LiMgTlO<sub>3</sub> (Imm2, #44) was studied in PBEsol (remark: doubtful), where its orientationally averaged effective hole mass (harmonic average) equals 1.755 m₀. Within PET-OMAD-S (machine-learned potential), Al<sub>2</sub>Te<sub>4</sub>Se (I4/m, #87) is found to have a ΔE<sub>f</sub> of -0.26 eV atom⁻¹. BeHgZnS<sub>3</sub> (Imm2, #44) (-1.5% (100) biaxial strain) was studied in HSE06, where its calculated E<sub>gap</sub> equals 2.36 eV. PbCd<sub>2</sub>SeS<sub>2</sub> (Cm, #8) was studied in MS1, where its calculated E<sub>gap</sub> equals 2.07 eV. AgInSTe (I2<sub>1</sub>2<sub>1</sub>2<sub>1</sub>, #24) was studied in PBEsol, where its bulk modulus K equals 50 GPa. ordered PbS<sub>0.375</sub>Se<sub>0.5</sub>Te<sub>0.125</sub> (R3m, #160) was studied in LDA, where its calculated direct band gap equals 0.333 eV. Within HSE06, Ir<sub>2</sub>NiGa (P4/mmm, #123) is found to have a ΔE<sub>f</sub> of -0.26 eV atom⁻¹. Within r2SCAN, Zr8Ni3Ge (P422) is found to have a V/N of 18.8 Å3/atom. Within SevenNet-l3i5+D3(BJ) (machine-learned potential), SP2O6F2 (P-3) is found to have a softest optical mode frequency at q = 0 (negative if unstable) of -366.9 1/cm. Within PBEsol, Mg<sub>3</sub>GaN (Pm-3m, #221) is found to have a ΔE<sub>f</sub> of -0.41 eV atom⁻¹. CrSn<sub>4</sub> (Im-3m, #229) was studied in LAK, where its N(E) within ~0.2 eV of E<sub>F</sub> equals 0.460 states/eV per atom, its spin polarisation near the Fermi level equals 45.04 % and its maximum local spin moment equals 3.226 μ_B. Within PBEsol, CaMnSi<sub>2</sub>O<sub>6</sub> (R-3, #148) (remark: doubtful) is found to have an orientationally averaged effective hole mass (harmonic average) of 4.635 m₀.